Calculated properties

SrLuOsH₇ (P3m1) by HSE06 => computed smallest direct gap 3.93 eV, computed fundamental gap including spin–orbit effects 3.65 eV